Calculations on a surface Co atom (bonded to 9 Co, and to C of the adsorbate; level with the adsorbate-free surface's top heavy atom; one of 2 alike) beside reacted EtI (split into C2H5 (on Co) and I (on Co)) on bare Co(0001) (coverage 1.19 per nm²) with PBEsol ΔSCF on r2SCAN+rVV10 geometries (remark: its lab check passed, but had no case like this; its calibration, in a metal, may not carry over; other products may be lower; about the mean of a spin-split line) yield a core-level Co 2p3/2 binding energy (from the Fermi level, calibrated to one measured line) of 778.22 eV.